DFT results

According to r²SCAN+rVV10, TlCu2TcCl8 in P-1 has an electron effective mass at 15° from the b axis of 4.6 m_0, an effective mass of electrons at an angle of 20° to [01−1] of 8.3 m_0 and an electron mass in a direction 14° away from the perpendicular to the b–c plane of 12 m_0. At the DFT-r2SCAN level, Cu2Sc2O5 in Pna2_1 shows an effective electron mass in the b direction of 4.2 m_0 and an electron effective mass along a of 10 m_0. According to DFT-r2SCAN, PbVSbO6 in P312 has a me* (∥ ab) of 0.97 m_0 and a me* along c of 31 m_0. According to r²SCAN+U, Ba2Ni3F10 in C2/m has an effective electron mass in the b direction of 6.0 m_0, an effective mass of electrons at an angle of 25° to [101] of 30 m_0 and an effective mass of electrons at an angle of 22° to [10−1] of 47 m_0. According to r²SCAN+U, Ba6La2Fe4O15 in Cc has an electron effective mass at 11° from the normal to the ab plane of 10 m_0 and an electron effective mass at 11° from the a axis of 15 m_0. According to DFT-r2SCAN, Li2Cd2SbP in R3m has a me* (∥ ab) of 0.075 m_0 and a me* along c of 0.11 m_0. At the DFT-r2SCAN level, Fr3LaSb2O6 in P-3m1 shows a me* (∥ ab) of 1.4 m_0 and a me* along c of 24 m_0. According to r²SCAN+rVV10, Cs2RbTlCl4 in P2/m has an effective electron mass in the b direction of 0.48 m_0, an effective mass of electrons at an angle of 5° to [101] of 0.58 m_0 and an effective mass of electrons at an angle of 5° to [10−1] of 2.5 m_0. According to r²SCAN+rVV10, C30H30N8O6 in P-1 has an electron effective mass at 9° from the a axis of 5.0 m_0 and an effective electron mass in the b direction of 9.4 m_0. According to r²SCAN+rVV10, C6H6ClNO2S in Cc has an electron mass 2° off the c-axis of 3.0 m_0 and an electron mass in a direction 2° away from the perpendicular to the b–c plane of 31 m_0. At the DFT-r2SCAN level, SrCdOS in P6_3mc shows a me* (∥ ab) of 0.26 m_0 and a me* along c of 0.33 m_0. At the r²SCAN+rVV10 level, Cs2Ge2S5 in C2/c shows an electron effective mass at 4° from the a axis of 0.82 m_0, an effective electron mass in the b direction of 0.85 m_0 and an electron effective mass at 4° from the normal to the ab plane of 2.0 m_0. According to r²SCAN+U+rVV10, In2CrSnBr6 in P-1 has an effective mass of electrons at an angle of 28° to [11−1] of 4.5 m_0, an effective mass of electrons at an angle of 20° to [111] of 15 m_0 and an effective mass of electrons at an angle of 19° to [1−1−1] of 20 m_0. At the r²SCAN+U level, Ba3Fe2O8 in C2/m shows an electron mass 2° off the c-axis of 1.1 m_0, an effective electron mass in the b direction of 1.3 m_0 and an electron mass in a direction 2° away from the perpendicular to the b–c plane of 6.0 m_0. At the r²SCAN+rVV10 level, C3H6ClNO in P2_1/c shows an electron mass in a direction 10° away from the perpendicular to the b–c plane of 1.4 m_0, an electron mass 10° off the c-axis of 3.6 m_0 and an effective electron mass in the b direction of 5.7 m_0. According to DFT-r2SCAN, HgTi(AsO4)2 in C2/m has an effective electron mass in the b direction of 0.94 m_0, an electron effective mass at 2° from the a axis of 1.9 m_0 and an electron effective mass at 2° from the normal to the ab plane of 40 m_0.